Simulation summary

Within r2SCAN meta-GGA, AgCuMgSnTe4 in I-4 (-2% uniaxial strain along [001]) is found to have a strain-induced change in total energy of 1.107 meV atom⁻¹ and a uniaxial stress (tension positive) of -0.548 GPa. Cu3Au-type Pt<sub>3</sub>V (-2% uniaxial strain along [111]) was studied in MEAM (force field), where its strain-induced change in total energy equals 5.824 meV atom⁻¹ and its uniaxial stress (tension positive) equals -7.215 GPa. Within PET-MAD-S 1.6 (machine-learned potential), In2GeTe in I-42d (+1.6% biaxial strain in the (001) plane, other dimensions held) is found to have a strain-induced change in total energy of 4.798 meV atom⁻¹ and a mean biaxial stress (tension positive) of 1.435 GPa. BaTa2O6 in P-31m (+3% biaxial strain in the (11-20) plane, other dimensions held) was studied in SevenNet-l3i5 (machine-learned potential), where its strain-induced change in total energy equals 17.19 meV atom⁻¹ and its mean biaxial stress (tension positive) equals 5.277 GPa. Within r2SCAN meta-GGA, RbY2InS4 in P-6m2 (+2% biaxial strain in the (11-20) plane, other dimensions held) is found to have a strain-induced change in total energy of 7.007 meV atom⁻¹ and a mean biaxial stress (tension positive) of 2.019 GPa. Within PBEsol+D3(BJ), KHI<sub>2</sub> in I4/mcm, #140 (+3% biaxial strain in the (001) plane, other dimensions held) is found to have a strain-induced change in total energy of 6.008 meV atom⁻¹ and a mean biaxial stress (tension positive) of 1.129 GPa. Mg<sub>2</sub>Ag<sub>2</sub>Sr<sub>3</sub>P<sub>4</sub> in P-3m1, #164 (-1% biaxial strain in the (10-10) plane) was studied in DFT (PBEsol), where its strain-induced change in total energy equals 1.755 meV atom⁻¹ and its mean biaxial stress (tension positive) equals -1.260 GPa. SrBaAsI in R3m, #160 (-1.6% biaxial strain in the (11-20) plane) was studied in MACE-MPA-0 (machine-learned potential), where its strain-induced change in total energy equals 2.998 meV atom⁻¹ and its mean biaxial stress (tension positive) equals -0.796 GPa.